crystal & case & functional & remark & ¹⁷O quadrupole coupling constant (C_Q) [MHz] & quadrupolar asymmetry parameter ηQ \\
\hline
a-InGaZnO4 cooled at a rate of 3 × 10¹² K/s & O atom (of a hydroxyl; neighbours Zn at 2.05 Å (which has 5 O), Zn at 2.08 Å (5 O), In at 2.34 Å (5 O); H at 0.973 Å; 0.97 Å from the defect) at interstitial H (charge +1; as a hydroxyl; nearest metals Zn at 2.5 Å, Zn at 2.6 Å, In at 2.7 Å, Zn at 2.9 Å and Zn at 3.0 Å) & LAK on r2SCAN geometries & such values missed their lab check; a learned potential made the glass & -6.81 & 0.48 \\